Co3Ni3Pd4 [Cm], -1.6% uniaxial strain parallel to [100] by EAM (force field) → energy relative to the unstrained structure 0.841 meV atom⁻¹, uniaxial stress σ (positive in tension) -1.279 GPa
Ag3CdSnZn3 [Pmm2], +0.8% (100) biaxial strain by MACE-MPA-0 (machine-learned potential) → energy relative to the unstrained structure 0.550 meV atom⁻¹, ⟨σ∥⟩ (tension positive) 0.553 GPa
GaS, ultrathin sheet, uniaxial ΔL/L0 = +3% along the in-plane direction orthogonal to a shortest lattice vector by PBE → energy relative to the unstrained structure 5.625 meV atom⁻¹, uniaxial stress as force per unit width (positive for tension) 2.189 N/m
ordered MoS0.75Te1.25 [Pm], +1.5% (001) biaxial strain by PBE+D3(BJ) → energy relative to the unstrained structure 5.218 meV atom⁻¹, ⟨σ∥⟩ (tension positive) 2.666 GPa
AlCl3 [C2/m], +1.5% biaxial strain in (001), no Poisson relaxation by PBE+D3(BJ) → energy relative to the unstrained structure 2.891 meV atom⁻¹, ⟨σ∥⟩ (tension positive) 1.343 GPa
Ba3Si4 [P42/mnm], +0.75% (110) biaxial strain by PBEsol → energy relative to the unstrained structure 0.640 meV atom⁻¹, ⟨σ∥⟩ (tension positive) 0.522 GPa
RuCoPdSi6 [I4mm], +3.6% biaxial strain in the (110) plane by PET-OMat-S (machine-learned potential) → energy relative to the unstrained structure 18.23 meV atom⁻¹, ⟨σ∥⟩ (tension positive) 5.830 GPa
AsTa [I41md], -0.5% (001) biaxial strain by PBE → energy relative to the unstrained structure 0.888 meV atom⁻¹, ⟨σ∥⟩ (tension positive) -1.592 GPa